With r²SCAN+rVV10//rev-vdW-DF2, we obtain for the surface reaction CHNC(CH3)NC* + O* ⟶ CNC(CH3)NC* + OH* on the Ru(10-15) slab (remark: not checked against measurements) a reaction energy with each species adsorbed separately of -0.07 eV. With optB88-vdW//r²SCAN+rVV10, we obtain for the reaction BuCHCH2 → C6H11* + H* (by C-H scission; BuCHCH2 = 1-hexene) on bare Mo(110) surface (1.12 nm² cell) (remark: not checked against measurements) a reaction energy to the adsorbed products, relative to the separated reactants of -2.38 eV.